* B diffusion along the coincidence interface of Rh(111) with Si-terminated 3C-SiC(111), matched at 4:3 surface cells, rotated by 30°, SiC strained by 0.7% and 0.7%: PBEsol (remark: the same calculation in r2SCAN missed its lab check; an idealized interface) E(substitutional B) − E(most stable B state there) 1.19 eV, ΔE(B_i) relative to the most stable B state there 0.00 eV
* B diffusion along the coincidence interface of Rh(111) with N-terminated wurtzite AlN(000-1), matched at 4:3 surface cells, rotated by 30°, AlN strained by -0.1% and -0.1%: r²SCAN (remark: this method missed its lab check; an idealized interface) E(substitutional B) − E(most stable B state there) 0.27 eV, ΔE(B_i) relative to the most stable B state there 0.00 eV